crystal & system & method & remark & result \\
\hline
the reaction BH2Cl* → BHCl* + H* on Mo(111) & - & harmonic transition-state theory on optB88-vdW//rev-vdW-DF2 & the same calculation in rev-vdW-DF2 missed its lab check on barriers; the barrier may be far too high, as the path may not begin at the reactant's lowest pose; a reactant or product has no intact minimum & decadic logarithm of the forward rate coefficient in s⁻¹ at 200 °C 8.1; decadic logarithm of the forward rate coefficient in s⁻¹ at 300 °C 9.0; decadic logarithm of the forward rate coefficient in s⁻¹ at 400 °C 9.6 \\
the reaction Ru(CH2C(CH)CH2)(CO)3* → Ru(CO)3* + CH2C(CH)CH2* on Ru(0001) precovered with 12.6 O per nm² & 1.59 nm² cell & harmonic transition-state theory on RPBE//rev-vdW-DF2 & the barrier may be too high, as the path starts above the reactants' lowest state & decadic logarithm of the forward rate coefficient in s⁻¹ at 200 °C 2.4; decadic logarithm of the forward rate coefficient in s⁻¹ at 300 °C 4.2; decadic logarithm of the forward rate coefficient in s⁻¹ at 400 °C 5.4; log10 of the backward rate constant in site⁻¹ s⁻¹ at 300 °C and unit coverages -3.2 \\
Rh(acac)(CO)$_{2}$* → Rh(acac)(CO)* + CO* on Rh(211) with 11.2 H per nm² preadsorbed & 1.78 nm² cell, acac: acetylacetonate & harmonic transition-state theory on r2SCAN+rVV10//rev-vdW-DF2 & the same calculation in rev-vdW-DF2 missed its lab check on clean surfaces' barriers; the slab's lower magnetic state isn't used; may be too fast, as any rise to the separated fragments isn't counted & decadic logarithm of the forward rate coefficient in s⁻¹ at 200 °C 11.8; decadic logarithm of the forward rate coefficient in s⁻¹ at 300 °C 12.0; decadic logarithm of the forward rate coefficient in s⁻¹ at 400 °C 12.1; log10 of the reactive sticking probability at 300 °C, assuming no blocking by the layer 0.0 \\
the reaction Ir(EtCp)(CO)2* → Ir(CO)2* + (EtCp)* on Ir(111) precovered with 5.6 NH per nm² & 1.61 nm² cell & harmonic transition-state theory on rev-vdW-DF2 & this method missed its lab check on clean surfaces' barriers; the layer rearranges into a higher form than its reference, and a lower one may exist; an adsorbate's ring lies on the surface, and has nearly left its metal; the layer has a lower arrangement that the search missed; the barrier may be too high, as the path starts above the reactants' lowest state; the search may have missed a lower arrangement of the layer; no saddle, and the path may rise further; may be too fast, as any rise to the separated fragments isn't counted & decadic logarithm of the forward rate coefficient in s⁻¹ at 200 °C 5.2; decadic logarithm of the forward rate coefficient in s⁻¹ at 300 °C 6.6; decadic logarithm of the forward rate coefficient in s⁻¹ at 400 °C 7.6 \\